DFT results

DFT (PBEsol) gives hexagonal RuWTiC (space group P6_3mc) a bulk modulus of 270 GPa.